Crystal  Symmetry  Theory  net magnetization [μ_B/atom]
Ba2 Hg2 Sr1  P4/mbm  r2SCAN+rVV10  0.15